vacant O site in amorphous InGaZnO4 (270 K/ps quench), average over samples by HISS (remark: a learned potential made the glass; not checked against measurements) → defect level +2/0 below E_C (positive = below the CBM), with each charge state at its minimum-energy site 0.15 eV
HfZrO4 (space group Cmmm), interstitial Mg by DD-RSH-CAM (remark: a lower state may be missing; the carriers may be the host's own; this method missed its lab check) → E_c − ε(+2/+1) 0.73 eV
Fe on N's site in free-standing monolayer h-BN by dielectric-dependent range-separated hybrid r2SCAN (remark: the conduction band edge is a weakly bound state; such values missed their lab check) → E_c − ε(+2/+1) 7.76 eV, E_c − ε(+1/0) 4.65 eV, E_c − ε(0/-1) 1.90 eV
Cl dopant at the O site of amorphous Ga-Zn-O with cation ratio Ga:Zn = 5:1, mean across sites by DD-PBE0 (remark: a learned potential made the glass; not checked against measurements) → E_c − ε(+1/-1) 0.52 eV
interstitial H in amorphous In-W-Zn oxide (In:W:Zn = 3:1:2), 155-atom sample no. 6 by DD-PBE0 (remark: a learned potential made the glass; not checked against measurements) → E_CBM − ε(+1/-1) for the lowest-energy site at each q (hydride only at q = -1) 0.19 eV, defect level +1/-1 below E_C (positive = below the CBM), with each charge state at its minimum-energy site 0.64 eV
O_i defect in amorphous In-Ga-Zn oxide, cation ratio In:Ga:Zn = 2:1:3, at a site where it rests at charge 0 as a peroxide ion, with O bonded to Zn at 1.95 Å, Zn at 2.13 Å, In at 2.24 Å, and O bonded to Zn at 2.02 Å, Ga at 2.16 Å, Zn at 2.47 Å by HSE06 (relaxed in HSE06) (remark: a learned potential made the glass; not checked against measurements, and a related check on crystals missed; the RPA puts such levels lower in energy; one site in one model) → E_c − ε(0/-2) 0.85 eV
one Cl atom replacing one O atom in amorphous In-Ga-Zn oxide (In:Ga:Zn atomic ratio 3:2:1), O site, first shell in the undefected cell: 2 Ga at 1.88, 1.89 Å + 2 In at 2.25, 2.29 Å by r2SCAN (remark: a learned potential made the glass; not checked against measurements; one site in one model; one of its charges may have a lower form; includes a lasting rearrangement of the glass) → E_c − ε(+1/-1) -0.74 eV
substitutional H on an O site in amorphous indium tungsten oxide (In/W = 14/1), mean across sites by HSE06 (relaxed in HSE06) (remark: a learned potential made the glass; not checked against measurements; the RPA puts such levels lower in energy; single trapped electrons weren't searched, and may be lower in hybrids; some of its traps are shallow in r2SCAN, and may ionise in a larger cell; leaves out sites that trap nothing; at some sites another trap is over 1 eV lower) → E_c − ε(+1/-1) -1.12 eV, E_C − ε(+1/-1) after any downhill hop in each charge state -1.21 eV
O interstitial in amorphous In-Zn-O (In:Zn = 5:1), where at net charge 0 the defect is a peroxide dumbbell, its two O ends bound to In at 2.12/2.19 Å and 2.18/2.42 Å respectively by HISS (remark: a learned potential made the glass; not checked against measurements, and a related check on crystals missed; a single hole may be bound too weakly; one site in one model) → E_c − ε(-1/-2) 1.54 eV, ε(-1/-2) − E_v 1.33 eV
Cl dopant at the O site of amorphous In-Zn-O with cation ratio In:Zn = 1:5, in place of an O atom that had three In nearest neighbors at 2.04, 2.08 and 2.13 Å by HISS (remark: a learned potential made the glass; not checked against measurements; one site in one model; the ion has left its site, so it's more like an interstitial near a neutral vacancy) → E_c − ε(+1/-1) -0.23 eV
H_i defect in amorphous In-Al-Zn oxide, cation ratio In:Al:Zn = 3:1:2, 154-atom model no. 3 by r2SCAN (remark: a learned potential made the glass; not checked against measurements; the RPA puts such levels lower in energy) → E_CBM − ε(+1/-1) for the lowest-energy site at each q (hydride only at q = -1) -1.10 eV
N dopant at the O site of amorphous Ga-Zn-O with cation ratio Ga:Zn = 2:1, mean across sites by HSE06 (remark: a learned potential made the glass; not checked against measurements, and a related check on crystals missed; a single hole may be bound too weakly) → E_c − ε(+1/0) 1.48 eV, E_c − ε(0/-1) 1.39 eV, ε(+1/0) − E_v 1.60 eV, ε(0/-1) − E_v 1.69 eV
α-SnO (space group P4/nmm), potassium on the tin site by DD-RSH-CAM + a hydrogenic model with r2SCAN's band mass (remark: an unsure finite-size correction; the host's gap may be too wide; this method missed its lab check) → E_c − ε(0/-1) 0.45 eV
O interstitial in amorphous Ga-Zn-O (Ga:Zn = 1:2), peroxide site (stable at charge 0), O(1) coordinated by Zn 1.96 Å, Ga 1.98 Å, O(2) by Ga 1.89 Å, Zn 2.08 Å by r2SCAN (remark: a learned potential made the glass; not checked against measurements, and a related check on crystals missed; a single hole may be bound too weakly; one site in one model) → E_c − ε(-1/-2) 1.04 eV, ε(-1/-2) − E_v 0.51 eV
interstitial oxygen in amorphous In2O3, where, in charge state 0, a peroxide bond joins an O with 2.15 and 2.40 Å bonds to In and an O with 2.20, 2.23 and 2.26 Å bonds to In by DD-PBE0 (remark: a learned potential made the glass; not checked against measurements, and a related check on crystals missed; a single hole may be bound too weakly; one site in one model; a lower form of another sort isn't counted) → E_c − ε(-1/-2) 1.42 eV, ε(-1/-2) − E_v 1.11 eV
O_i defect in amorphous In-Ga-Zn oxide, cation ratio In:Ga:Zn = 3:1:1, site hosting a peroxo group at defect charge 0, one O having In neighbors at 2.23 and 2.26 Å, its partner In at 2.08 Å and Ga at 2.14 Å by HSE06 (relaxed in HSE06) (remark: a learned potential made the glass; not checked against measurements, and a related check on crystals missed; one site in one model; includes a lasting rearrangement of the glass) → E_c − ε(0/-1) -0.07 eV, E_c − ε(-1/-2) 1.07 eV, ε(0/-2) − E_v 1.98 eV, ε(-1/-2) − E_v 1.42 eV